DFT results

aluminium nitride (#186), (10-10) cleavage through a layer of substitutional Te on N sites, wurtzite, 1.62 Te atoms/nm² (1 per 4 primitive surface cells), charge-neutral supercell, cleaved across an interlayer spacing of 1.79 Å, both faces terminated by Al and N by r2SCAN => maximum atomic moment m_max at a rigid cleavage opening of 0.25 Å 0.10 μB, maximum atomic moment m_max at a rigid cleavage opening of 0.45 Å 0.10 μB, maximum atomic moment m_max at a rigid cleavage opening of 0.65 Å 0.09 μB, maximum atomic moment m_max at a rigid cleavage opening of 0.9 Å 0.08 μB, maximum atomic moment m_max at a rigid cleavage opening of 1.4 Å 0.09 μB, maximum atomic moment m_max at a rigid cleavage opening of 2.2 Å 0.08 μB
monoclinic HfO2 (P21/c), Al on Hf's site next to Zr on Hf's site, charge 0, spin 1/2, about C1 symmetry, nucleus: Hf with 7 O at 2.04 to 2.29 Å, 2.29 Å from the atom with the most spin by DD-PBE0 on HSE06 geometries (remark: a lower, rearranged state exists; the isotropic part lacks core polarization) => ¹⁷⁷Hf isotropic hyperfine parameter a_iso -13.8 MHz, ¹⁷⁷Hf anisotropic hyperfine parameter b (A∥ = a + 2b) -0.70 MHz
Ge DB (Ge_2Si back-bonded) near SiO2/relaxed Si0.25Ge0.75(001), 0.5 Å into the Si0.25Ge0.75 from interface 2, total charge 0, reaction: Ge• + H2O → Ge-OH + H by HISS (remark: one path at one site in one model; the released atom ends up bonded, not free; an end point may not be fully relaxed; more than one step, with one saddle converged; not checked against measurements) => energy at the top of the minimum-energy path relative to the unreacted neutral dangling bond and isolated H2O 1.94 eV
wurtzite gallium mononitride (#186), Li_{Ga}–S_{N}, charge state -1 by r2SCAN (remark: such values missed their lab check, which had only other elements) => Ga 2p binding-energy shift from the defect-free crystal in the initial-state approximation (average of 2 atoms 2.8 Å from the defect center) 0.05 eV, Ga 2p binding energy shift relative to defect-free bulk in the initial-state approximation (single atom 2.9 Å from the defect centre) 0.03 eV, Ga 2p binding energy shift relative to defect-free bulk in the initial-state approximation (single atom 3.0 Å from the defect centre) -0.51 eV, Ga 2p binding-energy shift from the defect-free crystal in the initial-state approximation (average of 3 atoms 3.2 Å from the defect center) -0.61 eV, Ga 2p binding-energy shift from the defect-free crystal in the initial-state approximation (average of 2 atoms 3.6 Å from the defect center) -0.64 eV, Ga 2p binding-energy shift from the defect-free crystal in the initial-state approximation (average of 2 atoms 3.8 Å from the defect center) -0.64 eV
Al3Y (P63/mmc), interstitial C next to a vacancy of Al by RPBE (remark: not checked against measurements; probably only metastable against splitting into two defects) => relative formation energy of C (most stable site = 0) under extreme Al-rich conditions, at which a native defect forms at no energy cost 2.07 eV, relative formation energy of C (most stable site = 0) under extreme Y-rich conditions, at which a native defect forms at no energy cost 1.04 eV, relative formation energy of C (most stable site = 0) at chemical potentials midway between the two limits 1.55 eV
HfSiO4 (I41/amd), Y on Hf's site next to interstitial H, charge -1, spin 1/2, about C1 symmetry, nucleus: Hf with 8 O at 2.09 to 2.33 Å, 4.07 Å from the atom with the most spin by r2SCAN on HSE06 geometries (remark: this charge is never the stable one) => atomic spin population (Voronoi partitioning) 0.011 electrons
a-In–Ga–Zn–O with cation ratio In:Ga:Zn = 2:1:3, O atom (bonded to 2 In and 1 Zn; 3.67 Å from the defect) at interstitial H (charge -1; as H on metal; nearest metals Zn at 1.7 Å, In at 1.9 Å, Zn at 2.9 Å, Zn at 3.4 Å and Ga at 3.5 Å) by r2SCAN (remark: not checked against measurements; a learned potential made the glass; usually not the lowest form at this charge; includes a lasting rearrangement of the glass; without the cell's charged background, about 0.2 eV higher per unit of positive charge; with the core hole its sign may differ) => initial-state ΔBE(O 1s) vs. the O mean in the defect-free film -0.15 eV, O 1s binding energy shift without final-state effects, relative to the same atom in the absence of the defect 0.02 eV
amorphous In3GaZn2O8 with an amorphous Al2O3 overlayer, O atom (bonded to 1 Zn at 1.95 Å and 2 In at 2.07 Å; 5.7 Å from the defect's centre; 6.8 Å into the amorphous In3GaZn2O8 from the interface) at an O vacancy (charge 0; 6.8 Å into the amorphous In3GaZn2O8 from the interface) in a stack by HSE06 (remark: one small model of the interface; includes a wider rearrangement of the stack; atoms move off their sites) => ground-state IAO charge of O -0.99 e
indium monophosphide (#216), boron on an indium site at a coherent twin boundary (CTB) on (111), rotation twin boundary, defect charge 0, with respect to the same defect in the bulk by HSE06 on r2SCAN geometries (VASP) (remark: not checked against measurements; a relaxation didn't converge) => E_site (hexagonal stacking, 1.3 Å from the fault midplane toward the anion face) 0.046 eV, E_seg (cubic stacking, 2.1 Å from the fault midplane toward the cation face) -0.018 eV
polar orthorhombic (Pca21) Hf0.25Zr0.75O2 with Mg on 3.12% of the cation sites and compensating vacancies on 1.56% of the O sites, stress-free, one quasi-random Zr24Hf7MgO63 cell, single domain, axis 1 the long one and 3 along the polarization as counted from fluorite by HSE06 (remark: not checked against measurements) => C44 85 GPa, C55 75 GPa, C66 114 GPa
a-In–Ga–Zn–O with cation ratio In:Ga:Zn = 1:3:2, In atom (with a share of the trapped electrons; neighbours O at 2.13, 2.16, 2.20 and 2.43 Å; nearest metal Zn at 2.80 Å; 2.62 Å from the defect) at interstitial H (charge -1; as a hydroxyl; nearest metals Zn at 2.3 Å, Zn at 2.4 Å, Ga at 2.6 Å, In at 2.6 Å and In at 3.0 Å) by r2SCAN (remark: such values missed their lab check, which had only other elements; a learned potential made the glass; metals trap two of the electrons, and in HSE06 such forms are almost never as stable as charge +1) => indium-115 quadrupolar coupling C_Q -189 MHz, asymmetry ηQ of the quadrupole coupling tensor 0.84
amorphous In2O3, O atom (bonded to 4 In; 3.40 Å from the defect) at an O vacancy (charge +2; the missing O was bonded to 4 In; nearest metals In at 2.5 Å, In at 2.5 Å, In at 2.5 Å, In at 2.7 Å and In at 3.5 Å) by LAK on r2SCAN geometries (remark: such values missed their lab check; a learned potential made the glass) => ¹⁷O QCC (C_Q) -0.83 MHz
a-In–Ga–Zn–O with cation ratio In:Ga:Zn = 1:3:6, Ga atom (bonded to 4 O; 3.60 Å from the defect) at an O vacancy with one H 2.3 Å away (charge -1; as H on metal; the missing O was bonded to 1 Ga and 3 Zn; the metals nearest to the vacant site are Ga at 1.5 Å, Zn at 1.7 Å, Zn at 1.7 Å, Zn at 2.6 Å and In at 3.4 Å) by LAK on r2SCAN geometries (remark: such values missed their lab check; a learned potential made the glass; metals trap two of the electrons, and in HSE06 such forms are almost never as stable as charge +1) => ⁷¹Ga C_Q -11.8 MHz
TiCl4 + CH3CH2OH → Ti(CH3CH2O)Cl3 + HCl TS (protolysis, gas phase), on the singlet surface by ωB97X-D3(BJ) => Ti···Cl separation in the bond undergoing cleavage 2.68 Å, MBO of the breaking Ti–Cl bond 0.49, H···O separation in the bond undergoing cleavage 1.29 Å, MBO of the breaking H–O bond 0.31, interatomic distance R(Ti-O) of the incipient bond 1.88 Å, Mayer bond order (MBO) of the Ti–O bond being formed 0.77
parallel bilayer GaSe with AbbA BccB stacking, under a normal load of 2 GPa, stacking sequence read from the bottom, uppercase = anion by rev-vdW-DF2 with spin-orbit coupling (remark: not checked against measurements) => mean on-site electrostatic potential of the top layer with respect to that of the bottom layer -42.1 mV
gas-phase ligand exchange V(N(CH3)2)4 + AlH3 → VH(N(CH3)2)3 + AlH2(N(CH3)2) by ωB97M-V//ωB97X-D3(BJ) (remark: not checked against measurements) => enthalpy change of the reaction at 298 K -4.8 kJ mol⁻¹, ΔGr at 1 bar and 100 °C -18.3 kJ mol⁻¹, ΔGr at 1 bar and 200 °C -22.7 kJ mol⁻¹, ΔGr at 1 bar and 300 °C -27.2 kJ mol⁻¹, ΔGr at 1 bar and 400 °C -31.8 kJ mol⁻¹